Computed values

a free-standing (112) film of 8 cation layers cut from tetragonal (P42/nmc) HfO2, indexed on a 3.6 × 3.6 × 5.2 Å cell, with 1 × (3 O replaced by 2 N) on each face per 36 Å² cell
functional: r2SCAN+rVV10
remark: not checked against measurements; it may have no barrier to the lower form; only metastable
mean Bader charge of the cations in cation layer 1, counted inward from the surface and averaged over the two faces: 2.43 e
mean Bader charge of the cations in cation layer 2, counted inward from the surface and averaged over the two faces: 2.57 e
mean Bader charge of the cations in cation layer 3, counted inward from the surface and averaged over the two faces: 2.65 e
mean Bader charge of the cations in cation layer 4, counted inward from the surface and averaged over the two faces: 2.66 e